DFT results

bare W(110) slab, reaction MoCl5 → MoCl4* + Cl* at a full inhibitor layer of FC6H4NH2 (bound by FC6H4NH2 → C6H5NF* + ½ H2; 2.7 per nm²), less one molecule per cell,, surface cell area 1.48 nm²
functional: r2SCAN+rVV10
remark: the inhibitors move aside, over an unknown barrier
QTAIM charge of the reacting Mo atom at the transition state: 1.14 e
QTAIM charge of the reacting Cl atom at the transition state: -0.58 e

hydroxylated monoclinic ZrO2(-111), with 4.5 bridging OH per nm², carrying the product of O-H* + Mo(NtBu)2(NMe2)2 → O-Mo(NtBu)2(NMe2)* + HNMe2, reaction Mo(NtBu)2(NMe2)* + H2 → MoH(NtBu)(NHtBu)(NMe2)*, surface cell area 1.33 nm²
functional: r2SCAN+rVV10
QTAIM charge of the reacting Mo atom at the transition state: 2.28 e
QTAIM charge of the reacting N atom at the transition state: -1.14 e